Formula, Space group, Case, Theory, Remark, Result, experimental value
Hf2ZrW3N6, P3, -, PET-MAD-S 1.6 (machine-learned potential), -, bulk elastic modulus 283 GPa, -
Pb3Sn2SeTe4, I4mm, "(1 0 0) surface plane, 8.9 Å thick", DFT-PBEsol, -, CBM depth below vacuum 4.1 eV, -
BiSb3Se4Te2, -, ultrathin sheet, rev-vdW-DF2, -, ionisation energy 5.7 eV, -
FeYAsS, P4/nmm, "(1 0 0) surface plane, 8.9 Å thick", DFT-PBE, -, nearest-neighbor distance averaged over all atoms 2.471 angstrom; film thickness (nucleus to nucleus) 7.895 angstrom; shortest nearest-neighbor distance 2.265 angstrom, -
CsRbSnI6, F-43m, -, DFT-PBE, -, enthalpy of formation -1.0 eV per atom, -
TaWSi4, Cmmm, -, vdW-DF-C09, -, density of states N(E) averaged over approximately E_F ± 0.2 eV 0.231 states/eV per atom, -
Ga7Te10, R32, "neutral Ga vacancy (site 1 of 3), 34-atom cell, Te-rich", optB88-vdW, doubtful: it includes the strain energy of another functional's geometry, defect formation energy 1.3 eV, -
Sn3GeO8, Pmmm, "neutral Sn vacancy (site 3 of 3), 24-atom cell, from the pure elements", DFT-PBEsol, -, defect formation energy 12.3 eV, -
In2CS, P3m1, "Ti substitutional on In (3-fold site), ε_biaxial = +1%, strain plane (0001) in the ordered-cell basis, Ti doping level 5.56%", DFT-PBEsol, -, lattice parameter a 3.828 angstrom; c-axis lattice parameter 6.561 angstrom; average bond length at the dopant site (3 nearest neighbors) 2.081 angstrom; atomic volume change ΔΩ/Ω_0 -0.441 %, -
GaAl2As3, P3m1, "(11-20) surface plane, 8.0 Å thick", DFT-PBE, doubtful: it includes the strain energy of another functional's geometry, surface energy per unit area 0.7 J/m^2, -
HfSn3O8, C222, "N substitutional on O (site 3 of 3), doped with 12.5% nitrogen", DFT-PBEsol, -, total magnetic moment per cell 1 Bohr magnetons; maximum site-projected spin moment 0.692 Bohr magnetons, -
A15 Mo3Al, -, -, DFT-PBE, -, density of states N(E) averaged over approximately E_F ± 0.4 eV 0.455 states/eV per atom, -
awaruite (Ni3Fe), -, "(1 1 1) surface plane, 4.0 Å thick", DFT-PBEsol, -, nearest-neighbor distance averaged over all atoms 2.385 angstrom; film thickness (nucleus to nucleus) 1.951 angstrom; shortest nearest-neighbor distance 2.385 angstrom, -
MoSi2-type TaNi2, -, "Ti substitutional on Ta, doped with 11.1% titanium", DFT-PBEsol, -, lattice parameter a 3.126 angstrom; c-axis lattice parameter 7.794 angstrom; average bond length at the dopant site (10 nearest neighbors) 2.561 angstrom; atomic volume change ΔΩ/Ω_0 -0.597 %, -
TiTaSi4, C2, "Zr substituting for Ti, 1 in 5", PET-MAD-S 1.6 (machine-learned potential), -, energy of substitution 0.0 eV, -
TiGeSi, Fdd2, "(0 1 0) surface plane, 4.3 Å thick", DFT-PBE, -, density of states N(E) averaged over approximately E_F ± 0.2 eV 0.746 states/eV per atom, -
B1 barium sulphide, -, "(1 1 0) surface plane, 9.1 Å thick", PBE+D3(BJ), doubtful: it includes the strain energy of another functional's geometry, surface energy per unit area 0.8 J/m^2, -
ordered InAs0.4Sb0.6, I-4m2, "(1 0 0) surface plane, 6.9 Å thick", DFT (LDA), -, CBM depth below vacuum 4.5 eV, -
cobalt monoaluminide, P213, "neutral Co-on-Al antisite defect, calculated in a cell of 32 atoms", DFT-r2SCAN, -, spin polarization near the Fermi level -29.73 %; total magnetic moment per cell 12.21 Bohr magnetons; maximum site-projected spin moment 1.903 Bohr magnetons, -
ordered HgSe0.5Te0.5, R3m, "Al substitutional on Hg (next to 1 Se and 3 Te), 1 in every 14 substituted", DFT-PBEsol, -, lattice parameter a 4.467 angstrom; c-axis lattice parameter 21.89 angstrom; average bond length at the dopant site (4 nearest neighbors) 2.587 angstrom; atomic volume change ΔΩ/Ω_0 -0.765 %, -
Zr4CN3, P4/mmm, "neutral missing N atom (site 2 of 2), biaxial ε_∥ = +2.4% on (001), 32 atoms/cell", DFT-PBEsol, -, density of states N(E) averaged over approximately E_F ± 0.4 eV 0.310 states/eV per atom, -
MnSe2O6, P21/c, -, DFT-HSE06, -, calculated widest band gap in the vicinity of the Fermi level 2.932 eV; calculated HOMO-LUMO gap 2.932 eV; maximum site-projected spin moment 2.957 Bohr magnetons, -
ordered Si0.5Ge0.5, Cm, "neutral missing Ge atom (site 5 of 6), calculated in a cell of 36 atoms", mBJ, doubtful, total magnetic moment per cell 0.223 Bohr magnetons; maximum site-projected spin moment 0.166 Bohr magnetons, -
GeSe2, I-42d, "neutral Ge vacancy, 24-atom cell", DFT-PBE, -, calculated widest band gap in the vicinity of the Fermi level 1.299 eV; calculated HOMO-LUMO gap 1.299 eV, undoped GeSe2 (amorphous): optical gap = 2.2 eV (optical absorption)
MgZnCdO3, Cm, -, DFT-PBEsol, -, volumetric mass density 5.251 g cm⁻³; nearest-neighbor distance averaged over all atoms 2.003 angstrom; lattice parameter a 12.29 angstrom; unit-cell parameter b 3.360 angstrom; c-axis lattice parameter 7.885 angstrom; interaxial angle β in the conventional cell 103.8 degrees, -
LiHg3, -, "slab model of the (0001) surface, around 7 angstroms thick, outermost mercury swapped out for copper", DFT (LDA), doubtful, density of states N(E) averaged over approximately E_F ± 0.2 eV 0.317 states/eV per atom, -
CsVAs2Te7, C2, "(1 0 0) surface plane, 10.6 Å thick", AM05, doubtful: it includes the strain energy of another functional's geometry, surface energy per unit area 0.2 J/m^2, -
AgPt, P4/mmm, -, PET-OMAD-S (machine-learned potential), doubtful: the cell and its end members may not have kept one structure, ΔH_mix from the Fm-3m end members Pt and Ag 67.29 meV per atom, -
marcasite-type copper diselenide, -, "(0 1 0) surface plane, 18.7 Å thick", DFT-PBE, -, density of states N(E) averaged over approximately E_F ± 0.2 eV 0.526 states/eV per atom, -
Al2Ga4Se5S, -, ultrathin sheet, DFT-PBEsol, doubtful, CBM depth below vacuum 3.8 eV, -
Mg4H2O5, P-3m1, -, DFT (LDA), -, calculated bandgap energy 4.3 eV, -
CoRu, P4/mmm, "(1 1 0) surface plane, 7.2 Å thick", DFT-PBEsol, doubtful, magnetic moment 0.2 μ_B/atom, -